formula & symmetry & functional & heat of formation [eV/atom] \\
\hline
monoclinic BaSr₃SiI₄ & C2/m & DFT-r2SCAN & -1.5 \\